Calculated properties

MoO2(CH3)Cl adsorbed on Mo(321) by rev-vdW-DF2 → total net Bader charge summed over the adsorbate atoms -2.22 e, work function change upon adsorption at one adsorbate per 1.11 nm² -0.05 eV, maximum harmonic vibrational wavenumber of the adsorbate 2971 cm⁻¹
A-lanthana, Si atom occupying a La lattice site next to a La vacancy (Si(La)–V(La)), charge-state-specific ground-state geometry by DFT-HSE06 (remark: not checked against measurements) → minimum principal component of the elastic dipole tensor, charge state -2, Fermi level at the valence band maximum (positive for expansion) -10.2 eV, median eigenvalue of Pij for q = -2 and EF = Ev (positive = lattice expansion) -4.9 eV, largest principal elastic dipole component, q = -2, Fermi level referenced to and set at the VBM (positive sign for lattice dilation) 3.2 eV